First-principles data

With evGW0@r²SCAN, we obtain for La2PbI2 (space group R-3m) (biaxially strained by +1% in the (001) plane) an onset of strong absorption (10 per μm) of 1.164 eV, a reflectance at 589 nm of 29.08 %, a refractive index at 589 nm of 2.719, an extinction coefficient at 589 nm of 1.227, a refractive index at 193 nm of 1.604 and an extinction coefficient at 193 nm of 1.688.
With DFT-HSE06, we obtain for ZrCrSe4 (space group P2/m) a density of states within about 0.2 eV of the Fermi level of 0.308 states/eV per atom, a spin polarisation near the Fermi level of 38.00 % and a largest spin moment on one atom of 3.083 μB.
Calculations on Ti3GeSi5 (space group I4mm) with DFT-r2SCAN yield a formation energy of -0.28 eV/atom.
With PBE0, we obtain for V3PO7 (space group R3m) (parallel (FM) spin order) (remark: doubtful: the k-points may have missed a band edge, or a crossing of bands) a theoretical band gap of 3.70 eV.